First-principles data

1. Ga8Sb7P (space group P3m1): DFT-HSE06 formation energy -0.25 eV per atom
2. ordered Ta0.5Nb1.5C (space group Pmn2_1): DFT-PBEsol formation energy -0.60 eV per atom
3. SrMg6AlIn (space group P4mm): r2SCAN+SOC (remark: doubtful: it includes the strain energy of another functional's geometry) formation energy -0.14 eV per atom
4. MoPt8 (space group I4/mmm): PET-OMat-S (machine-learned potential) formation energy -0.21 eV per atom
5. RbZnAuTe2 (space group Cmme): PBEsol+D3 (remark: doubtful: it includes the strain energy of another functional's geometry) formation energy -0.46 eV per atom
6. Y2InP (space group R-3m): r2SCAN+SOC formation energy -1.20 eV per atom
7. K2MgH3F (space group Immm): DFT-HSE06 formation energy -1.01 eV per atom
8. Os3O6Br5Cl (space group Fmm2): r2SCAN+D3(BJ) formation energy -0.74 eV per atom